Computed values

Pr₅GeSi₂ [I4/mcm] by r2SCAN meta-GGA -> n(Pr 5d) per atom summed over filled states 2.2, normalized first moment of the occupied Pr 5d projected density of states about EF -1.55 eV, n(Ge 4s) per atom summed over filled states 1.4, normalized first moment of the occupied Ge 4s projected density of states about EF -8.05 eV, n(Ge 4p) per atom summed over filled states 3.1, normalized first moment of the occupied Ge 4p projected density of states about EF -1.87 eV
SrSnOTe [Pnma] by r²SCAN+rVV10 -> n(Sn 5s) per atom summed over filled states 1.7, normalized first moment of the occupied Sn 5s projected density of states about the VBM -6.04 eV, n(Sn 5p) per atom summed over filled states 1.8, normalized first moment of the occupied Sn 5p projected density of states about the VBM -3.62 eV, n(O 2p) per atom summed over filled states 5.2, normalized first moment of the occupied O 2p projected density of states about the VBM -3.62 eV